With r2SCAN meta-GGA, we obtain for cubic In6O9PtSi2 (Fm-3m) (at 600 K) a frequency at which the normalised accumulated lattice thermal conductivity for 100 nm crystallites reaches 50% of 49 cm-1 and a frequency at which the normalised accumulated lattice thermal conductivity for 100 nm crystallites reaches 90% of 228 cm-1.